Calculated properties

Compound & Symmetry & Method & Average imaginary part of the interband relative permittivity (800–2500 nm) \\
\hline
Ca2Zn4GaGe3 & P-4m2 & r²SCAN & 15 \\